Hf₂BaS₄ (space group #11); r2SCAN; volume: 24.7 Å³/atom
Hf₃TeSe (space group #123); r2SCAN+rVV10; volume: 22.8 Å³/atom
Pt₇IrSi₄ (space group #215); r2SCAN; volume: 15.2 Å³/atom
CaMgGe3 (space group Pm-3n); r2SCAN; volume: 22.1 Å³/atom
MgCdGe2N4 (space group Pc); r2SCAN+rVV10; volume: 12.3 Å³/atom
Pd₁₄NiCsBS₂ (space group #1); r2SCAN; volume: 17.8 Å³/atom
Ru₂CaGe₂ (space group #129); r2SCAN; volume: 17.9 Å³/atom
Sn₄Pt₄Mn₅Li₃ (space group #215); r2SCAN; volume: 16.1 Å³/atom